Task: estimate the r2SCAN+rVV10//rev-vdW-DF2 result for the dissociation of AlH(CH3)2* into AlH(CH3)* and CH3* on the Al/Ir-terminated IrAl(110) surface precovered with 15.6 Ir atoms per nm² (1.02 nm² cell) (remark: the same calculation in rev-vdW-DF2 missed its lab check on clean surfaces' barriers; further bonds break past the saddle).
Answer: transition-state energy referenced to the vapour-phase reactant -3.37 eV

Task: estimate the DFT (LDA) result for bilayer GaSe (parallel, AbbA BccB → AbbA CaaC sliding) (under a vertical pressure of 1 GPa, sites lettered from the bottom, anions in capitals) (remark: not checked against measurements).
Answer: 2D elastic stiffness constant C11 of the monolayer 80.8 N/m and 2D elastic stiffness constant C12 of the monolayer 19.1 N/m